formula  space group  system  method  remark  result
Cu2PoO4  I41/a  -  r2SCAN+U+rVV10  -  bulk modulus 185 GPa
sodium titanium oxide (Na2Ti3O7)  P2_1/m  -  DD-r2SCANH  -  excess of the least direct gap over the band gap by DD-r2SCANH 0.02 eV
(110)-oriented As2O5 surface  C2/c  -  r2SCAN+rVV10  -  ionization energy 9.4 eV
actinium cobalt silicide (AcCo2Si2)  P2_1/c  (110) surface  RPBE  -  adsorption energy of O by RPBE -1.34 eV
sodium molybdenum arsenide (NaMoAs)  P6_3/m  -  r2SCAN+rVV10  -  net magnetic moment 0.0 μB/atom
Ca2SnGeS4  P3_1  -  r²SCAN  -  density 3.50 g/cm³; energy above competing phases 79 meV/atom; cohesive energy 4.25 eV/atom
MgNiIr5CdB2  P2/m  -  HSE  -  volume 13 Å³/atom
NbPt3  I4/mmm  -  r2SCAN+rVV10  -  shear modulus 118 GPa; Young's modulus 310 GPa
nickel copper germanide (NiCu11Ge4)  P2_1/m  (001) surface  r²SCAN  on the NiCuGe2 side of (001), next to Cu and Ni  energy of H2's fragments side by side in r2SCAN -0.85 eV
CsDySeS  P6_3mc  -  G0W0 from r2SCAN  4f levels left out  calculated excess of the least direct gap over the band gap by G0W0, before the exciton 0.71 eV
CuV2O5  P-1  -  r2SCAN+U  -  formation energy -2.1 eV/atom
yttrium titanium germanide (YTiGe)  I4/mmm  -  r²SCAN  -  calculated band gap 0.0 eV